DFT results

C6MoScTi2W2 (R3m, #160), spin-orbit: if heavy / Eliashberg theory (on r2SCAN's linear response, with PBEsol's spin-orbit correction) / coherence length without defects in r2SCAN, with any correction for spin-orbit coupling 70 nm / spread of the superconducting gap over the Fermi surface in r2SCAN, with any correction for spin-orbit coupling 85 % / product of λ and the phonons' mean square energy in r2SCAN, with any correction for spin-orbit coupling 956 meV²
CGa3Ta4W (P6322, #182) / r²SCAN / volume 15 Å³ per atom
As2GeZn (P-42c, #112), (1 1 6)-oriented surface / r2SCAN+rVV10 / surface energy 0.9 J/m²
Ag2Na4O (I4/mmm, #139) / r²SCAN / magnetic moment 0.0 μB per atom
Hf3Ti2PbB8 (P-6m2) / r²SCAN / bulk modulus 207 GPa
Al6B7N7Se6Si6 (P3, #143) / r2SCAN+rVV10 / computed least direct gap 2.06 eV
Tl2In2Ga2Te9 (P-4), (120) surface / r²SCAN (remark: perhaps lowered by a distortion) / surface energy 0.2 J/m²
AgIr3Rh2Sb4Se6Te2 (P-3, #147) / LDA / magnetic moment 0.0 μB per atom